First-principles data

r2SCAN+rVV10 run on EuZnGeS4 (space group Fddd) finished: net magnetization = 0.50 μB per atom
DFT-r2SCAN run on Fe4O5 (space group Cmcm) finished: net magnetization = 0.49 μB per atom